DFT results

compound, space group, functional, remark, "undoped Seebeck coefficient (a, 600 K) [μV/K]", "undoped Seebeck coefficient (a, 900 K) [μV/K]", "undoped Seebeck coefficient (c, 600 K) [μV/K]", "undoped Seebeck coefficient (c, 900 K) [μV/K]"
tetragonal ordered CdTe0.5Se0.5, P-4m2, r2SCAN with spin–orbit coupling, "The undoped crystal's own electrons and holes change the coefficient by 10 μV/K or more up to 10¹⁸ per cm³ at 900 K, and the second set's often at heavier doping and lower temperature too. Those values hang on the gap, and on giving electrons and holes the same relaxation time. r2SCAN usually makes a gap too narrow. HSE06 gives these bands a gap of 1.11 eV", -465, -308, -505, -338